Cu2CoI4 in Fmm2 was studied in r2SCAN, where its hole mass (harmonic mean over directions) equals 0.809 m_e and its largest spin moment on one atom equals 2.395 μB.
rhombohedral SbGaS3 in R3m, No. 160 was studied in rev-vdW-DF2, where its hole mass (harmonic mean over directions) equals 0.556 m_e.
Within r2SCAN+D3(BJ), kesterite-type Cu2ZnSiS4 (cell parameters taken from Cu2ZnGeS4) is found to have a hole mass (harmonic mean over directions) of 1.112 m_e.
Within LAK, SnSi3O8 in Immm (-2.25% uniaxial strain along [100]) is found to have a hole mass (harmonic mean over directions) of 1.436 m_e, an energy relative to the unstrained cell of 8.150 meV/atom and a uniaxial stress, positive in tension of -12.77 GPa.
Within MGGAC, triclinic SeS in P1, No. 1 (at 6 GPa) (remark: doubtful) is found to have a hole mass (harmonic mean over directions) of 0.346 m_e.
Within TM, PbIn2SnO6 in R-3 (at 1.5 GPa) (remark: doubtful) is found to have a hole mass (harmonic mean over directions) of 1.394 m_e.
Within HLE17, C5FeO5 in C2/c (at 3 GPa) (remark: doubtful) is found to have a hole mass (harmonic mean over directions) of 7.420 m_e.
tetragonal ruthenium bismuth bromide RuBi4Br2 in I4/m, No. 87 ((110) plane strained biaxially by +1%) was studied in rev-vdW-DF2 (remark: doubtful: the cells may differ in a second way, such as a distortion that only some of them made, so their differences needn't come from the stated change), where its hole mass (harmonic mean over directions) equals 2.434 m_e, its energy relative to the unstrained cell equals 0.473 meV/atom and its mean in-plane stress, positive in tension equals 0.274 GPa.
Within r2SCAN, tetragonal barium zirconium oxide Ba4Zr3O10 in I4/mmm, No. 139 (at 4 GPa) (remark: doubtful) is found to have a hole mass (harmonic mean over directions) of 1.581 m_e.
monoclinic C4S6 in P21/c, No. 14 was studied in MGGAC, where its hole mass (harmonic mean over directions) equals 2.053 m_e.
Within LDA, monoclinic magnesium cadmium mercury telluride Mg2Cd2HgTe5 in Cm, No. 8 (under biaxial strain of +2% in the (001) plane, other dimensions fixed) is found to have a hole mass (harmonic mean over directions) of 0.213 m_e.
A-type Y2O3 in P-3m1, No. 164 (ε_[1-100] = -1.2%, uniaxial) was studied in r2SCAN, where its hole mass (harmonic mean over directions) equals 0.943 m_e, its energy relative to the unstrained cell equals 0.636 meV/atom and its uniaxial stress, positive in tension equals -1.165 GPa.
tetragonal magnesium zinc oxide MgZnO2 in I-42d, No. 122 (under biaxial strain of +1.5% in the (001) plane, other dimensions fixed) was studied in LAK, where its hole mass (harmonic mean over directions) equals 1.149 m_e.
tetragonal K2O8IBr in I-4m2, No. 119 was studied in M11-L, where its hole mass (harmonic mean over directions) equals 3.901 m_e.
triclinic C8H21NO4Te in P-1, No. 2 was studied in rVV10 (remark: doubtful), where its hole mass (harmonic mean over directions) equals 3.874 m_e.
C16H11BrO in P21/c (at 2 GPa) was studied in TASK, where its hole mass (harmonic mean over directions) equals 3.240 m_e.